At the TASK level, oxygen-vacancy–nitrogen complex near the interface of an amorphous Al₂O₃ film on amorphous InGaZnO₄ (depth in a-Al₂O₃ = 2.0 Å, relative to interface 2) (remark: one site in one model; shallow levels aren't counted; its depth differs with its charge) shows a stable charge with the Fermi level at the VBM of amorphous InGaZnO4 of 2 e and a stable charge with the Fermi level at the CBM of amorphous InGaZnO4 of -1 e.
According to HISS, an O vacancy with added NH near the interface of amorphous SiO2 on amorphous InGaZnO4 (model 2) (0.5 Å into the amorphous InGaZnO4 from interface 1) (remark: one site in one model; shallow levels aren't counted; the passivant doesn't stay bonded at the defect; includes a wider rearrangement of the stack) has a stable charge with the Fermi level at the VBM of amorphous InGaZnO4 of 4 e and a stable charge with the Fermi level at the CBM of amorphous InGaZnO4 of 0.00 e.